Ta₄N₅, (100) slab, about 14 Å thick, with O for the outermost N
functional: GGA-PBEsol
work function: 3.09 eV

hexagonal Zr₁₀Ga₃Bi₃ (#189), substitutional tantalum impurity at the zirconium site (TaZr) (next to 3 Bi, 3 Ga and 2 Zr), 5% Ta
functional: TM
density of states within about 0.4 eV of the Fermi level: 0.648 states/eV per atom

tetragonal SrHg₂In₂ (#139), (100) face, 6.9 Å film
functional: GGA-PBEsol
surface energy: 0.71 J/m2

tetragonal Zn₂GeSiP₄ (#82), substitutional tin impurity at the silicon site (SnSi), 1 in 4
functional: r²SCAN
substitution energy: 0.78 eV

cubic Sc₂Pd (#227), substitutional silver impurity at the palladium site (AgPd), 1 in 8
functional: r²SCAN
substitution energy: 1.38 eV

rhombohedral Mn₃Sn₂S₂ (#166)
functional: LDA
largest spin moment on one atom: 1.881 μB

monoclinic CaMgSn₂P₄O₁₆ (#12)
functional: HSE
remark: doubtful: it includes the strain energy of another functional's geometry
energy of mixing from CaSnP2O8 and MgSnP2O8 in the C2/m structure: 19.98 meV/atom

orthorhombic CaCuO₂ (#63), (001) face, 3.8 Å film
functional: GGA-PBEsol
electron affinity: 4.28 eV

hexagonal Ti₂Cu₃Al (#194), (101̄0) face, 4.3 Å film
functional: GGA-PBEsol
density of states within about 0.2 eV of the Fermi level: 1.048 states/eV per atom
spin polarisation near the Fermi level: 17.14 %
largest spin moment on one atom: 0.817 μB

NiAs-type TiSe, substitutional calcium impurity at the titanium site (CaTi), 1 in 18
functional: HSE12s
density of states within about 0.4 eV of the Fermi level: 0.494 states/eV per atom

tetragonal Mg₂TiSn (#123), substitutional lead impurity at the magnesium site (PbMg), 1 in 16
functional: HSE12
density of states within about 0.4 eV of the Fermi level: 0.378 states/eV per atom

monoclinic Zr₂Ta₃Si₄ (#14), (010) face, 13.6 Å film
functional: GGA-PBEsol
calculated band gap: 0.00 eV

monoclinic Y₄Ir₄Ga (#12), neutral gallium-on-iridium antisite defect (GaIr) (10-fold site), 27-atom cell, from the pure elements
functional: HSE
remark: doubtful: it includes the strain energy of another functional's geometry
formation energy: 0.92 eV

Y₂C electride (#166), (101̄1) face, 9.1 Å film
functional: r²SCAN
mean distance to the nearest neighbour: 2.401 Å
distance between the film's outermost nuclei: 7.636 Å
shortest distance between two atoms: 2.347 Å

tetragonal Ba₄PBiO (#107), neutral phosphorus vacancy (VP), 35-atom cell, from the pure elements
functional: r²SCAN+rVV10
formation energy: 3.71 eV

rhombohedral InGa₄Al₂P₇ (#160), neutral indium-on-phosphorus antisite defect (InP) (site 3 of 7), 42-atom cell, from the pure elements
functional: SevenNet-0+D3(BJ) (machine-learned potential)
formation energy: 2.55 eV